Simulation summary

We ran harmonic transition-state theory on optB88-vdW//rev-vdW-DF2 on the reaction Ni(dmap)2* → Ni(dmap)* + dmap* on Ni/Si-terminated NiSi(111) precovered with 3.9 I per nm² (1.54 nm² cell, dmap: 1-dimethylamino-2-propoxide) (remark: the same calculation in rev-vdW-DF2 missed its lab check on clean surfaces' barriers; any barrier to entering the layer is left out; may be too fast, as any rise to the separated fragments isn't counted) and found that its log10 of the reaction probability per collision from the gas (300 °C, if the layer doesn't block it) is 0.0. We ran HSE06 on r²SCAN geometries on an In atom (neighbours O at 2.02, 2.08, 2.16 and 2.18 Å; H at 1.85 Å; nearest metal In at 3.17 Å; 1.85 Å from the defect) at an O vacancy with one H 3.1 Å away (charge -1; as H on metal; the missing O was bonded to 3 In; the metals nearest to the vacant site are In at 1.5 Å, In at 2.1 Å, In at 2.4 Å, Zn at 2.4 Å and In at 3.6 Å) in amorphous indium zinc oxide with an atomic In:Zn ratio of 2:1 (remark: such values missed their lab check, which had only other elements; a learned potential made the glass; it may ionize in a larger cell; metals trap two of the electrons, and in HSE06 such forms are almost never as stable as charge +1; includes a lasting rearrangement of the glass) and found that its quadrupole coupling C_Q of ¹¹⁵In is 236 MHz and its field-gradient asymmetry η is 0.69. We ran transition-state theory on r²SCAN+rVV10 on the reaction O-Sb(OEt)2* → O-Sb(OH)(OEt)* + CH2=CH2 (alkene elimination; following O-H* + Sb(OEt)3 → O-Sb(OEt)2* + EtOH; the grafted Sb is bonded to one O of the surface) on α-cristobalite SiO<sub>2</sub>(101) with single silanols (one OH per surface Si) at 4.9 per nm² (1.63 nm² slab cell) (remark: not checked against measurements) and found that its log10 of the rate constant of crossing the barrier in s⁻¹ (100 °C) is -14.1, its log10 of the rate constant of crossing the barrier in s⁻¹ (200 °C) is -8.4, its log10 of the rate constant of crossing the barrier in s⁻¹ (300 °C) is -4.6 and its log10 of the rate constant of crossing the barrier in s⁻¹ (400 °C) is -2.0. When gaseous V(NHMe)4 (name: tetrakis(methylamido)vanadium) is calculated with binary-encounter-Bethe (BEB) theory on Hartree-Fock orbitals with an ωB97M-V threshold (remark: not checked against measurements), the electron-impact ionization rate coefficient (Maxwellian electrons, kT = 2 eV) is 7.3e-16 m³/s, the electron-impact ionization rate coefficient (Maxwellian electrons, kT = 3 eV) is 5.2e-15 m³/s, the electron-impact ionization rate coefficient (Maxwellian electrons, kT = 5 eV) is 3.2e-14 m³/s and the electron-impact ionization rate coefficient (Maxwellian electrons, kT = 10 eV) is 1.6e-13 m³/s.